DFT results

[r²SCAN+rVV10] amorphous SiBCN with 8% H (modelled as Si28B24N54C8H10), reaction B-C + NH3 → B-NH2 + H-C of one molecule with one B-C bond, at one 1.57 Å bond picked as typical, with the attacked B bonded to 2 N and 1 C, and the leaving C to 2 B and 2 Si at angles of 108°, 113° and 114° to the bond, with the molecule beside it, before it reacts (remark: the glass is a bond-switching model): Bader charge on the attacked B atom = 2.16 e, Bader charge on the leaving C atom = -2.67 e, AIM charge on the nitrogen atom from the reactant molecule = -1.45 e, net atomic charge of the transferred H from Bader analysis = 0.51 e
[r²SCAN+rVV10] borophosphosilicate glass with three B and two P to 14 Si (modelled as Si28B6P4O75), reaction B-O + HCl → B-Cl + H-O of one molecule with one B-O bond, at one 1.37 Å bond picked for a low transition state, with the attacked B bonded to 3 O, and the leaving O to 1 B and 1 Si at an angle of 127° to the bond, in the product (remark: the glass is a bond-switching model; the attacked bond doesn't fully break): Bader charge on the attacked B atom = 2.36 e, Bader charge on the leaving O atom = -1.50 e, AIM charge on the chlorine atom from the reactant molecule = -0.74 e, net atomic charge of the transferred H from Bader analysis = 0.69 e